We ran HISS on germanium substituting for titanium in anatase titanium(IV) oxide (net spin moment: 1 μB for charge +1, 0 μB for charge 0) (remark: the host also self-traps holes; from an extrapolated curve; such barriers missed their lab check, and real ones can be far lower) and found that its classical activation energy for hole capture at charge 0, from the CC diagram is 0.02 eV and its Eb (Marcus), hole capture, q = 0 is 0.03 eV. When an O atom (bonded to H and C; donating an H bond to N) of intact adsorbed acetylacetone (enol) on bare, unpassivated (10-10) GaN (surface concentration Γ = 1.01 nm⁻²) is calculated with HSE06 ΔSCF on r2SCAN+rVV10 geometries (remark: its lab check passed, but had no case like this; at best metastable, as a reacted form is lower), the EB(O 1s) (adsorbate-free surface E_vac = 0, calibrated to one experimental line) is 536.49 eV. When B on Si's site next to C on Si's site in β-Si3N4 in P63/m (net spin 1 μB at charge 0 and 0 μB at charge -1, in a metastable form at charge 0) is calculated with HISS (remark: the pair isn't bound at some charges; this method missed its lab check), the trap level Et − Ev (0/−) is 1.26 eV and the trap depth Ec − Et (0/−) is 5.37 eV. We ran r2SCAN+rVV10 on initially bare monoclinic HfO2(-111), after replacing 6.9 O per nm² by 2 Br each (1.31 nm² cell) (remark: a rebuilt layer, which a real surface needn't reach) and found that its average Bader charge after modification on lifted surface Hf bonded to 5 added Br is 2.25 e. When a single Ti adatom on monolayer WS2 under 1.5% of biaxial tension is calculated with r2SCAN+rVV10, the closest S separation at the energetically most favourable adsorption site is 2.36 angstrom, the vertical adatom height in the most favourable adsorption site, referenced to the clean surface's outermost atom is 1.47 angstrom, the net atomic charge from Bader analysis at the most stable site is 1.10 e and the absolute Hirshfeld spin moment of the adatom at its most stable site is 2.25 Bohr magnetons. When wurtzite AlN with 16.7% Ca and 16.7% Zr on the cation sublattice ((0001) film, in-plane biaxial strain 0%, a single quasi-random Al32Ca8Zr8N48 configuration, best (lowest) unconstrained path found for reversing P in 48 f.u.) is calculated with LDA (remark: not checked against measurements), the ferroelectric switching energy barrier is 38.1 meV per formula unit. When Zn on N's site in Ti2N in P42/mnm (rich limits set by the pure elements or spontaneous vacancies, ignoring other compounds) is calculated with PBEsol on r2SCAN geometries (remark: not checked against measurements), the dissolution energy of Zn from bulk Zn (Ti-rich) is 3.18 eV and the dissolution energy of Zn from bulk Zn (N-rich) is 7.60 eV. When a single V adatom on Ta(110) is calculated with transition-state theory on PBEsol with r2SCAN+rVV10's prefactor (remark: the same calculation in r2SCAN+rVV10 missed its lab check on barriers), the single-path hopping rate in the most favorable direction at 25 °C is 920000 s⁻¹, the single-path hopping rate in the most favorable direction at 100 °C is 1.8e+07 s⁻¹, the single-path hopping rate in the most favorable direction at 250 °C is 5e+08 s⁻¹ and the single-path hopping rate in the most favorable direction at 400 °C is 3.2e+09 s⁻¹. When tungsten substituting for hafnium complexed with hydrogen at an interstitial site in hafnium zirconate in Pc, #7 (spin magnetic moments of 1 and 2 μB in charge states 0 and -1, respectively, metastable in charge state 0) is calculated with r²SCAN (remark: the host also self-traps holes; such energies were too low in their lab check), the vertical emission energy for radiative hole capture at charge state -1 is 2.22 eV and the optical ionization energy (vertical) for hole detrapping from charge 0 is 4.22 eV. When polar orthorhombic (Pca21) HfO2 with Y on 12.5% of the cation sites and Mo on 6.25% of the cation sites (stress-free, one quasi-random Hf26Y4Mo2O64 cell, uniform polarization reversal through the tetragonal structure) is calculated with r2SCAN+rVV10 (remark: this method missed its lab check; probably an upper bound; real films switch at far lower fields), the intrinsic coercive field from the maximum slope of the switching path, forward is 11.7 MV/cm and the homogeneous-switching coercive field from the path's steepest slope, backward is 9.6 MV/cm. We ran ωB97M-V with measured sublimation enthalpies and rev-vdW-DF2's formation energy of the solid on the reaction TiI4(g) + 6 SiHCl3(g) → TiSi2(s) + 4 SiCl3I(g) + 6 HCl(g) (remark: this method missed its lab check) and found that its reaction enthalpy at 298 K is 3.73 eV. We ran r2SCAN with semicore states on a Ga atom (bonded to 4 O at 1.83 to 1.86 Å) in amorphous phase of In-Ga-Zn-O with 1:3:6 cation stoichiometry (pristine, quenched model 8) (remark: such values missed their lab check; a learned potential made the glass) and found that its ⁷¹Ga quadrupolar coupling constant C_Q is -7.8 MHz. When gaseous C6F14 (name: perfluorohexane) is calculated with G0W0@ωB97X-D3(BJ)//ωB97X-D3(BJ), the electron binding energy of occupied level 7, numbered downward from the highest with degenerate levels taken together is 17.0 eV, the electron binding energy of occupied level 8, numbered downward from the highest with degenerate levels taken together is 17.4 eV, the electron binding energy of occupied level 9, numbered downward from the highest with degenerate levels taken together is 17.9 eV, the electron binding energy of occupied level 10, numbered downward from the highest with degenerate levels taken together is 18.2 eV and the electron binding energy of occupied level 11, numbered downward from the highest with degenerate levels taken together is 19.9 eV. When gold at an interstitial site in γ-indium(II) selenide in R3m, #160 is calculated with r2SCAN+rVV10, the QTAIM charge of the Au atom with the defect in the +1 charge state is 0.05 e, the QTAIM charge of the Au atom with the defect in the 0 charge state is -0.71 e and the QTAIM charge of the Au atom with the defect in the -1 charge state is -0.82 e. When manganese substituting for lanthanum in A-lanthanum sesquioxide (charge -1, spin 5/2, about C3v symmetry, nucleus: La with 7 O at 2.33 to 2.79 Å, 3.42 Å from the atom with the most spin, mean of 3 alike) is calculated with PBEsol on HSE06 geometries (remark: hardly checked against measurements for such a metal; the isotropic part lacks core polarization), the ¹³⁹La Fermi contact hyperfine coupling is 2.83 MHz and the anisotropic HF constant b of ¹³⁹La (defined by A∥ = a + 2b) is 0.28 MHz. We ran RPBE//rev-vdW-DF2 on the reaction Ir(Me-amd)(CO)2* → Ir(CH3NC(CH3)NCH2)(CO)2* + H* on Ir(111) precovered with 5.0 C2H5 per nm² (1.61 nm² cell, Me-amd: N,N'-dimethylacetamidinate) (remark: the reactant is unbound in this method, so this means little) and found that its activation energy from the adsorbed reactant is 1.03 eV. When a gain peak (mostly the umbrella of CH3 bonded to two Mo and Pt) in the infrared difference spectrum (after less before, reacting groups only, field normal to the surface, 20 cm-1 line width) of the step Pt(MeCp)Me3 → Pt(MeCp)Me2* + Me* on adsorbate-free Mo(110) (supercell cross-section 1.1 nm²) is calculated with r2SCAN+rVV10 (remark: not checked against measurements; other bonds also changed, which the equation doesn't show; the product may have lower forms), the increase in infrared intensity per cell (equivalent single line of the same height) is 2.7 km/mol. When initially bare Si-Co-Si-trilayer-terminated CoSi2(111) after adsorption of 3.6 Cl per nm² (1.10 nm^2 surface supercell) is calculated with r2SCAN+rVV10, the broken backbonds per supercell is 0. When the etch reaction SnF4(s) + 2 PEt3(g) → SnF4(PEt3)2(g) of SnF4 bulk in I4/mmm is calculated with r2SCAN+rVV10, the overall reaction energy per atom removed is -0.93 eV. We ran r2SCAN+rVV10 on the band of the O-H stretch of hydrogen-bonded OH bonded to Si (one mode per cell) at the reacting site before the step O-HfCl3* + iPrOH → O-HfCl2(OiPr)* + HCl (earlier: HfCl4 binds at O-H and loses Cl as HCl) on α-cristobalite SiO2(101) surface with 4.9 single silanol groups per nm² (supercell cross-section 1.6 nm²) (remark: not checked against measurements) and found that its surface-normal component of the infrared intensity per cell is 110 km/mol. When thermal ALD of HfSi on Si-terminated HfSi(210) (axes b < c < a) from HfCp2Cl2, then SiH4 (doses: 10 Pa for 2 s then 100 Pa for 10 s, with 5 s purges) is calculated with a mean-field microkinetic model on r2SCAN+rVV10//rev-vdW-DF2 (worse than guessing on published processes) (remark: this model missed its lab check; the model has no sink for the precursor's carbon, so any that stays limits growth; no growth of HfSi, with solid SiC favoured; that may be false, as this functional puts deposition too far uphill), the net GPC (Hf, 100 °C) is 0.00 atoms/nm², the net GPC (Si, 100 °C) is 0.00 atoms/nm², the net GPC (Hf, 200 °C) is 0.00 atoms/nm², the net GPC (Si, 200 °C) is 0.00 atoms/nm², the net GPC (Hf, 300 °C) is 0.00 atoms/nm² and the net GPC (Si, 300 °C) is 0.00 atoms/nm². We ran RPBE on r2SCAN geometries on sodium diffusion by exchange with a vacancy in CNTi2 in I41/amd, #141 (ordered compound, not a random alloy, X_Ti–V_Ti pair (X = migrating atom)) (remark: not checked against measurements; activation energies built on it missed their lab check) and found that its Em (3D) is 3.89 eV and its highest saddle-point energy for solute jumps, relative to the most stable solute–vacancy pair is 2.86 eV. When F on O's site in amorphous In-Ga-Zn oxide (In:Ga:Zn = 5:1:3) (at an O site originally bonded to Zn at 2.10 Å, In at 2.10 Å, In at 2.12 Å, In at 2.33 Å) is calculated with HSE06 (relaxed in HSE06) (remark: a learned potential made the glass; not checked against measurements; one site in one model), the Fermi level, counted upwards from the conduction band minimum, at which the ion takes two electrons and parts into a neutral O vacancy and a distant ion (charge +1) is 0.71 eV. We ran optB88-vdW//rev-vdW-DF2 on the reaction H2* → 2 H* on Al-terminated θ-CuAl2(001) precovered with 21.9 H per nm² (1.46 nm² cell) (remark: the same calculation in rev-vdW-DF2 missed its lab check on clean surfaces' barriers; a stray imaginary mode, so a lower structure may lie near; the surface itself rearranges; the layer rearranges into a higher form than its reference, and a lower one may exist) and found that its activation energy from the adsorbed reactant is 1.51 eV. When an extra titanium atom in porous organosilicate glass (SiCOH) with a 2:3 methyl-to-Si ratio (q = +1 e, Fermi level in mid-gap, arithmetic mean over the global-minimum sites of the cells) is calculated with r2SCAN+rVV10 on r2SCAN geometries (remark: not checked against measurements; the glass is a bond-switching model), the solution energy relative to bulk Ti is 1.57 eV and the solution energy relative to a free titanium atom is -3.31 eV. We ran PBEsol on r2SCAN geometries on interstitial Ge in amorphous Ru80P20 (initially placed in the largest voids and relaxed, averaged over sites) (remark: not checked against measurements; a learned potential made the glass) and found that its solution energy relative to bulk Ge is 0.03 eV. We ran ωB97M-V//ωB97X-D3(BJ) on the gas-phase dissociation CoCp(NMe3)⁺ → Co(NMe3)⁺ + Cp (remark: not checked against measurements) and found that its E_diss at 0 K is 3.58 eV. When C-site B complexed with H in the vicinity of the interface between SiO2 and basal-plane 4H-SiC (4H-SiC(0001) Si-face/SiO2, interface no. 1, 6.4 Å on the semiconductor side) is calculated with r²SCAN (remark: one site in one model; shallow levels aren't counted; the passivant doesn't stay bonded at the defect), the favored charge state with the Fermi energy at the 4H-SiC VBM is 0.00 e and the q at EF = E_CBM (4H-SiC) is -2 e. When interstitial O in non-crystalline Ga-Zn oxide of metal ratio Ga:Zn = 2:1 (at a site where it rests at charge 0 as a peroxide ion, with O bonded to Ga at 1.89 Å, Ga at 2.00 Å, Zn at 2.45 Å, and O bonded to Zn at 1.97 Å, Ga at 2.07 Å) is calculated with HSE06 (relaxed in HSE06) (remark: a learned potential made the glass; not checked against measurements, and a related check on crystals missed; one site in one model), the effective U parameter (correlation energy) is -0.83 eV. When a free-standing rutile (P42/mnm) GeO2(100) slab with 6 cation layers (2 by 2 cell, each surface having taken up 3 H2O for every 51 Å²) is calculated with r2SCAN+rVV10 (remark: not checked against measurements; sensitive to the arrangement of H), the magnitude of the vacuum-level offset between the two faces is 0.00 eV and the ΔIP vs. bare film (bulk VBM reference, mean of both surfaces) is -1.86 eV. When phosphorus substituting for silicon complexed with a carbon vacancy in zinc-blende carborundum (3C polytype, charge 0, spin 1/2, about Cs symmetry, nucleus: C with 4 Si at 1.88 to 1.91 Å, 4.79 Å from the atom with the most spin, mean of 2 alike) is calculated with HSE06, the ¹³C hyperfine A-tensor eigenvalue closest to zero is 34.2 MHz, the ¹³C hyperfine principal value A2 (intermediate in magnitude) is 34.3 MHz, the largest-magnitude principal value of the ¹³C hyperfine tensor is 44.6 MHz and the core-polarization contribution to the ¹³C isotropic hyperfine coupling constant is -2.93 MHz. When fcc Cu Σ5(210)[001] STGB (Ag on a host site at the boundary) (1 Ag atom per 0.14 nm² of GB, loaded normal to the GB at 0 K, lateral dimensions fixed, 30-site bicrystal, minimum width 3.6 Å, GB spacing 12 Å, strain relative to the clean bicrystal length, tension positive) is calculated with r²SCAN (remark: not fully relaxed), the stress along the loading direction at 18.75% strain is 10.9 GPa, the stress along the loading direction at 19.5% strain is 10.6 GPa and the stress along the loading direction at 21% strain is 10.3 GPa.